Simulation summary

ensemble Monte Carlo (on r2SCAN's valleys corrected by HSE06, with an input set by hand) predicts that chalcopyrite CuGaTe2 (bands: hse06, direction: fastest, kelvin: 300, field: 20, length: 50, height: 0.45) (remark: with an input chosen by hand) has a mean electron velocity over the first 50 nm of travel (E = 20 kV/cm) of 2.00 10⁷ cm/s and a Monte Carlo electron mobility along the field of 4200 cm²/(V s).
r²SCAN gives Nd2CoN3 (space group Immm) (remark: 4f levels left out) a calculated bandgap energy of 0.00 eV.
r2SCAN, from the optical spectrum gives CaMgAl (space group Cmcm) an ω_p,intra of 4.44 eV.
Boltzmann equation in the hybrid HSE06 gives Al2Te3 (space group Cc) a coherence (tunnelling) conductivity normalised to total κ_L at 300 K (HSE06 + BTE) of 1.97 %, a lattice thermal conductivity anisotropy ratio κ_max/κ_min at 300 K (BTE, HSE06) of 1.59, a lattice thermal conductivity along the least conductive direction at 300 K (BTE, HSE06) of 2.33 W/mK, an average phonon broadening relative to mode frequency at 300 K from the BTE with the HSE06 hybrid functional of 0.95 % and a directionally averaged HSE06 κ_L at 300 K of 2.8 W/mK.
r²SCAN predicts that CaRh5As2 (space group Immm) has a compression modulus of 165 GPa.
Boltzmann equation in r2SCAN, with Ga's mass set to 114.8 predicts that PdGa2 (space group Fm-3m) (temperature: 300, mass of: Ga, mass: 114.8) has a r²SCAN BTE mode-averaged phonon linewidth normalized by frequency at 300 K with mass substitution on one element of 4.91 %, a coherence fraction κ_C/(κ_P + κ_C) at 300 K from r2SCAN BTE calculations with one element's mass modified of 7.25 %, a four-phonon scattering fraction for heat-carrying modes at 300 K from the Boltzmann transport equation with r2SCAN and an altered atomic mass for one element of 22.3 % and a mean free path above which phonons carry half of the heat at 300 K (Boltzmann transport equation, r²SCAN, altered mass for one element) of 4.0 nm.
r2SCAN+rVV10 predicts that the (11-20) surface of Zn4TeSe3 (space group R3m) has an ionisation energy of 5.61 eV.
HSE06 predicts that YCuOSe (space group P4/nmm) has a magnetic moment per atom of 0.00 Bohr magnetons per atom.
Meep, on r2SCAN with the gap of HSE06 gives Al2Ge2O7 (space group C2/c) a wire-grid polarizer extinction ratio at 193 nm of 2.2 dB and a wire-grid transmission for the passed polarisation at 193 nm of 84 %.
HSEsol gives CuPt-ordered Ga0.5Al0.5As (space group R3m) an E_f of -0.53 eV atom⁻¹.
r²SCAN gives BaBiBS4 (space group P-1) a maximum phonon frequency ω_max at the Gamma point (no NAC) of 909 cm^-1, a frequency of the most intense Raman mode in the 120–400 cm⁻¹ range of 330 cm^-1, a dS/dΩ of the strongest Raman line within 120–400 cm⁻¹ of 2000.2 10⁻⁹ per cm and steradian, a peak area of the strongest Raman mode in the 120–400 cm⁻¹ region normalized to the area of the entire spectrum of 23 % and a differential Raman cross-section per unit volume summed over all non-LO lines between 120 and 400 cm⁻¹ of 4633.8 10⁻⁹ per cm and steradian.
HSE06 gives In2GeSe (space group I-42d) (temperature: 300) a κ_L along c at 300 K (HSE06, phonon BTE) of 5.55 W/mK.